Q: What does r2SCAN on HSE06 geometries give for substitutional cobalt (Co_Si) in silicon (charge -1, spin 1, about Cs symmetry, nucleus: Si with 1 Co at 2.31 Å and 3 Si at 2.33 to 2.38 Å, 2.31 Å from the atom with the most spin, mean of 2 alike) (remark: the isotropic part lacks core polarization)?
A: The isotropic ²⁹Si hyperfine parameter A_iso is 1.36 MHz and the ²⁹Si anisotropic hyperfine parameter b (with A∥ = a + 2b) is -1.74 MHz.